DFT results

crystal  symmetry  method  La 5d orbital occupancy per atom  La 4f orbital occupancy per atom  occupied La 4f band center relative to the valence band maximum [eV]  Sc 3d orbital occupancy per atom  Se 4p orbital occupancy per atom  occupied Se 4p band center relative to the valence band maximum [eV]
LaScSe3  Pnma  r²SCAN+rVV10  1.7  0.2  -2.08  1.6  4.7  -2.85